DFT results

Formula & Symmetry & System & Theory & Remark & Result \\
\hline
BN & F-43m & C on B's site next to Mg on B's site, charge -1, spin 1/2, about C1 symmetry, nucleus: N with 1 C at 1.40 Å, 2 B at 1.50 to 1.54 Å and 1 Mg at 1.84 Å, 1.4 Å from the atom with the most spin & PBEsol on HSE06 geometries & this charge is never the stable one & isotropic part of the nitrogen-14 hyperfine tensor -4.90 MHz; axial part b of the ¹⁴N hyperfine interaction (A∥ = a$_{iso}$ + 2b) 1.05 MHz; ¹⁴N NQCC -4.19 MHz; Voronoi atomic spin population ρ 0.019 electrons \\
beta-Si3N4 & P63/m & Mg on Si's site next to P on Si's site, charge +1, spin 1, about C1 symmetry, nucleus: N with 2 Si at 1.74 Å and 1 Mg at 1.98 Å, with the most spin & r2SCAN on HSE06 geometries & in a test radical the isotropic part was over 25% off the all-electron value & isotropic part of the nitrogen-14 hyperfine tensor 21.3 MHz; axial part b of the ¹⁴N hyperfine interaction (A∥ = a$_{iso}$ + 2b) 17.0 MHz \\
wurtzite aluminum nitride & P6$_{3}$mc & hafnium on the aluminum site adjacent to zinc on the aluminum site, charge -1, spin 1/2, about Cs symmetry, nucleus: N with 4 Al at 1.87 to 1.90 Å, 3.55 Å from the atom with the most spin & HSE06 & - & isotropic part of the nitrogen-14 hyperfine tensor 24.4 MHz; axial part b of the ¹⁴N hyperfine interaction (A∥ = a$_{iso}$ + 2b) 1.51 MHz; ¹⁴N NQCC 0.11 MHz; quadrupolar asymmetry parameter η$_{Q}$ 0.80; Voronoi atomic spin population ρ 0.045 electrons; s contribution to the site's PAW-sphere spin magnetisation 0.008 electrons \\
wurtzite GaN & P63mc & Cd on Ga's site next to Mn on Ga's site, charge +1, spin 1, about Cs symmetry, nucleus: N with 1 Mn at 1.74 Å, 2 Ga at 2.01 Å and 1 Cd at 2.28 Å, 1.74 Å from the atom with the most spin & r2SCAN on HSE06 geometries & in a test radical the isotropic part was over 25% off the all-electron value & isotropic part of the nitrogen-14 hyperfine tensor -1.37 MHz; axial part b of the ¹⁴N hyperfine interaction (A∥ = a$_{iso}$ + 2b) -1.73 MHz \\
α-Al2O3 & R-3c & Cl on O's site next to N on O's site, charge +1, spin 1/2, about C1 symmetry, nucleus: N with 4 Al at 1.91 to 2.02 Å, part of the defect and with the most spin & PBEsol on HSE06 geometries & - & isotropic part of the nitrogen-14 hyperfine tensor 17.9 MHz; axial part b of the ¹⁴N hyperfine interaction (A∥ = a$_{iso}$ + 2b) 35.0 MHz; ¹⁴N NQCC 5.23 MHz; Voronoi atomic spin population ρ 0.738 electrons \\